DFT results

- Mg3BN3 (space group P63/mmc), Sc substituting for Mg (3-fold site), 1 in 18: PBEsol calculated widest gap near the Fermi level 0.869 eV, calculated gap between filled and empty levels 0.000 eV
- Cd2S7Zn5 (space group No. 160), P incorporated on the S sublattice (site 5 of 7), 1 out of 21: r2SCAN+D4 calculated widest gap near the Fermi level 1.879 eV, calculated gap between filled and empty levels 0.000 eV
- Al5In2P3Sb4 (space group No. 8): HSE06 calculated widest gap near the Fermi level 0.442 eV, calculated gap between filled and empty levels 0.442 eV
- silicon diselenide (SiSe2) (space group No. 14): HISS calculated widest gap near the Fermi level 3.657 eV, calculated gap between filled and empty levels 3.657 eV; vs experimental value: SiSe2 (phase not stated): band gap = 2.4 eV
- CdCu2GeSe2Te2 (space group No. 5), Ga incorporated on the Ge sublattice, 1 out of 4: EV93 (remark: doubtful) calculated widest gap near the Fermi level 0.277 eV
- ordered Mg0.5Zn0.5Se (space group No. 8), neutral vacancy on the Zn sublattice (site 3 of 3), 24-atom supercell: HSE06 calculated widest gap near the Fermi level 1.947 eV, calculated gap between filled and empty levels 0.154 eV, net spin moment of the cell 2 μB, largest spin moment on one atom 0.366 μB
- zinc-blende aluminum arsenide (space group No. 216), neutral antisite Al on the As sublattice, 54-atom supercell: r2SCAN calculated widest gap near the Fermi level 0.571 eV, calculated gap between filled and empty levels 0.000 eV; vs experimental value: undoped AlAs (F-43m): band gap = 2.16 eV (298 K)
- ordered Cd0.5Zn0.5O (space group No. 8): HSE06 calculated widest gap near the Fermi level 1.529 eV, calculated gap between filled and empty levels 1.529 eV